We ran r2SCAN, for the best-conducting or the mean polarisation on delta3-molybdenum mononitride (remark: above a zero of ε1 at 2.11 eV that is too damped to count) and found that its energy of the lowest plasmon for the best-conducting or the mean polarisation is 13.47 eV.
When TbMgPd (P-62m) is calculated with r2SCAN, for the best-conducting or the mean polarisation (remark: above a zero of ε1 at 2.73 eV that is too damped to count), the energy of the lowest plasmon for the best-conducting or the mean polarisation is 11.73 eV.
We ran r2SCAN, for the best-conducting or the mean polarisation on In5Bi3 (I4/mcm) and found that its energy of the lowest plasmon for the best-conducting or the mean polarisation is 11.75 eV.
When In8Te (I4/mmm) is calculated with r2SCAN, for the best-conducting or the mean polarisation, the energy of the lowest plasmon for the best-conducting or the mean polarisation is 11.36 eV.
We ran r2SCAN, for the best-conducting or the mean polarisation on Ca3Mg2In (P-3m1) and found that its energy of the lowest plasmon for the best-conducting or the mean polarisation is 10.17 eV.
When TiPt4Zn3 (Pmma) is calculated with r2SCAN, for the best-conducting or the mean polarisation (remark: above a zero of ε1 at 0.64 eV that is too damped to count), the energy of the lowest plasmon for the best-conducting or the mean polarisation is 13.29 eV.
We ran r2SCAN, for the best-conducting or the mean polarisation on Sc5Sb4S (I4/m) (remark: above a zero of ε1 at 0.70 eV that is too damped to count) and found that its energy of the lowest plasmon for the best-conducting or the mean polarisation is 16.17 eV.
When BaIn2Al2 (I4/mmm) is calculated with r2SCAN, for the best-conducting or the mean polarisation (remark: above a zero of ε1 at 1.34 eV that is too damped to count), the energy of the lowest plasmon for the best-conducting or the mean polarisation is 11.09 eV.
We ran r2SCAN, for the best-conducting or the mean polarisation on TiNbO4 (Cmmm) and found that its energy of the lowest plasmon for the best-conducting or the mean polarisation is 1.67 eV.
When AcNiZn2 (Cmcm) is calculated with r2SCAN, for the best-conducting or the mean polarisation, the energy of the lowest plasmon for the best-conducting or the mean polarisation is 11.30 eV.
When Ti6CSe2 (C2/m) is calculated with r2SCAN, for the best-conducting or the mean polarisation (remark: above a zero of ε1 at 1.22 eV that is too damped to count), the energy of the lowest plasmon for the best-conducting or the mean polarisation is 20.40 eV.
We ran r2SCAN, for the best-conducting or the mean polarisation on Hf4AlC2 (P63/mmc) (remark: above a zero of ε1 at 1.75 eV that is too damped to count) and found that its energy of the lowest plasmon for the best-conducting or the mean polarisation is 19.51 eV.